{"compound": "sylvanite AuAgTe4", "lab value": "density 8.17 g/cm³ (sylvanite, calculated from lattice constants, X-ray cell)", "method": "r2SCAN+rVV10", "density [g/cm³]": 7.95, "energy above competing phases [meV/atom]": -20, "cohesive energy [eV/atom]": 2.91, "states at Fermi level [per eV per atom]": 0.04}
{"compound": "Al2CaO4", "space_group": "P21/m", "lab value": "Al2CaO4 (monoclinic, P21/c): density 2.98 g/cm³ (298 K)", "method": "r2SCAN+rVV10", "density [g/cm³]": 3.66, "energy above competing phases [meV/atom]": -16, "cohesive energy [eV/atom]": 6.40}